Simulation summary

a single Fe adatom at an A step (with a square microfacet) of Cu(111) / PBEsol (remark: the same calculation in r2SCAN+rVV10 missed its lab check on barriers) / activation energy for adatom hopping on the upper terrace 0.057 eV / activation energy for adatom hopping along the foot of the step 0.341 eV / activation energy for hopping down over the step edge, starting at the upper edge 0.761 eV / E$_{ES}$ (hopping), descent saddle relative to terrace saddle 0.720 eV / E$_{ex}$ for descent of the step (from the upper edge) 0.263 eV / additional step-edge barrier for exchange descent, taken as descent saddle energy minus terrace saddle energy 0.222 eV
isolated W adatom at the B-type step (triangular microfacet) on Re(0001) / r²SCAN+rVV10 (remark: this method missed its lab check on barriers) / activation energy for adatom hopping on the upper terrace 0.376 eV / activation energy for adatom hopping along the foot of the step 0.465 eV / activation energy for hopping down over the step edge, starting at the upper edge 1.671 eV / E$_{ES}$ (hopping), descent saddle relative to terrace saddle 1.300 eV / E$_{ex}$ for descent of the step (from the upper edge) 0.884 eV / additional step-edge barrier for exchange descent, taken as descent saddle energy minus terrace saddle energy 0.512 eV
a single Cu adatom at an A step (with a square microfacet) of Au(111) / PBEsol (remark: the same calculation in r2SCAN+rVV10 missed its lab check on barriers) / activation energy for adatom hopping on the upper terrace 0.125 eV / activation energy for adatom hopping along the foot of the step 0.622 eV / activation energy for hopping down over the step edge, starting at the upper edge 0.421 eV / E$_{ES}$ (hopping), descent saddle relative to terrace saddle 0.227 eV / E$_{ex}$ for descent of the step (from the upper edge) 0.213 eV / additional step-edge barrier for exchange descent, taken as descent saddle energy minus terrace saddle energy 0.019 eV
isolated Zr adatom at the B-type step (triangular microfacet) on Hf(0001) / r²SCAN+rVV10 (remark: this method missed its lab check on barriers; the slab's magnetism may be an artefact) / activation energy for adatom hopping on the upper terrace 0.057 eV / activation energy for adatom hopping along the foot of the step 0.096 eV / activation energy for hopping down over the step edge, starting at the upper edge 1.416 eV / E$_{ES}$ (hopping), descent saddle relative to terrace saddle 1.366 eV / E$_{ex}$ for descent of the step (from the upper edge) 0.401 eV / additional step-edge barrier for exchange descent, taken as descent saddle energy minus terrace saddle energy 0.351 eV
isolated Mg adatom at the B-type step (triangular microfacet) on Pd(111) / PBEsol (remark: the same calculation in r2SCAN+rVV10 missed its lab check on barriers; the program warned about an electronic state) / activation energy for adatom hopping on the upper terrace 0.087 eV / activation energy for adatom hopping along the foot of the step 0.248 eV / activation energy for hopping down over the step edge, starting at the upper edge 0.648 eV / E$_{ES}$ (hopping), descent saddle relative to terrace saddle 0.639 eV / E$_{ex}$ for descent of the step (from the upper edge) 0.381 eV / additional step-edge barrier for exchange descent, taken as descent saddle energy minus terrace saddle energy 0.373 eV
a single Mg adatom at a B step (with a triangular microfacet) of Mg(0001) / PBEsol (remark: the same calculation in r2SCAN+rVV10 missed its lab check on barriers) / activation energy for adatom hopping on the upper terrace 0.011 eV / activation energy for adatom hopping along the foot of the step 0.145 eV / activation energy for hopping down over the step edge, starting at the upper edge 0.131 eV / E$_{ES}$ (hopping), descent saddle relative to terrace saddle 0.120 eV / E$_{ex}$ for descent of the step (from the upper edge) 0.006 eV / additional step-edge barrier for exchange descent, taken as descent saddle energy minus terrace saddle energy -0.005 eV